Computed values

When an As-vacancy defect close to the Al$_{2}$O$_{3}$-on-InAs(001) interface (InAs termination: In) (2.0 Å into the InAs from interface 1, the upper cation-terminated (001) face of InAs against Al2O3, at a site bonded to 4 In) is calculated with HSE (remark: one site in one model; a nearby site is lower; a lower state of another sort isn't counted; includes a wider rearrangement of the stack; the defect moves or rebonds away from this site; not converged with the cell's size; this method missed its lab check), the ε(+3/+1) − E$_{VBM}$, InAs is 0.21 eV, the thermodynamic transition level (+3/+1), energy below the conduction band edge of InAs is 0.04 eV, the +3/+1 trap level above the valence band edge of amorphous Al$_{2}$O$_{3}$ is 2.55 eV and the E$_{CBM}$(a-Al$_{2}$O$_{3}$) − ε(+3/+1) is 2.89 eV.